DFT results

Hf2Ni2Sn (P4/mbm), r2SCAN structure by r2SCAN + Boltzmann transport with a constant mean free path (remark: this method missed its lab check; so anisotropic that a polycrystal's value can lie far from the mean) => low-field Hall coefficient R$_0$ for H ∥ a at T = 295 K 0.409 ×10⁻¹⁰ m³/C, weak-field ordinary Hall constant at 295 K for a c-axis field (positive if hole-like) 10.5 ×10⁻¹⁰ m³/C, directional mean of the ordinary Hall coefficient for ω$_{cτ}$ ≪ 1 at 295 K (R$_H$ < 0 for electrons) 3.76 ×10⁻¹⁰ m³/C
polar orthorhombic (Pca21) HfO$_2$ with Sc on 6.25% of the cation sites and compensating vacancies on 1.56% of the O sites, (001) film at 0% biaxial strain, one quasi-random Hf30Sc2O63 cell, single domain, axis 1 the long one and 3 along the polarization as counted from fluorite by r2SCAN (remark: not checked against measurements) => elastic modulus C11 376 GPa, elastic modulus C22 403 GPa, elastic modulus C33 406 GPa, elastic modulus C23 132 GPa, elastic modulus C13 111 GPa, elastic modulus C12 144 GPa
polar orthorhombic (Pca21) Hf$_{0.5}$Zr$_{0.5}$O$_2$ with Ga on 18.8% of the cation sites and compensating vacancies on 4.69% of the O sites, stress-free, one quasi-random Hf13Zr13Ga6O61 cell, single domain, axis 1 the long one and 3 along the polarization as counted from fluorite by HSE06 (remark: not checked against measurements) => piezoelectric coefficient d$_{33}$ -4.1 pm/V, piezoelectric coefficient d$_{31}$ -4.6 pm/V, piezoelectric coefficient d$_{32}$ -0.8 pm/V, piezoelectric coefficient d$_{15}$ -5.5 pm/V, piezoelectric coefficient d$_{24}$ 4.4 pm/V, effective piezoelectric coefficient d33,f of a clamped film along c -5.25 pm/V
clean ruthenium (0001) surface, reaction Hf(OtBu)4 → C16H35HfO4* + H* (by C-H scission; Hf(OtBu)4 = tetrakis(tert-butoxo)hafnium) at a full inhibitor layer of bis(dimethylamino)dimethylsilane (bound by SiMe2(NMe2)2 → SiC6H17N2* + ½ H2; 1.9 per nm²), 1.57 nm² cell by optB88-vdW//r2SCAN+rVV10 (remark: not checked against measurements; the inhibitors move aside, over an unknown barrier) => energy of the transition state with respect to the separated reactants 0.98 eV, activation barrier from the adsorbed state 2.18 eV, TS energy on the inhibited surface relative to that on the uninhibited surface, each at its best site 2.70 eV, ΔE, separated reactants → adsorbed products -0.17 eV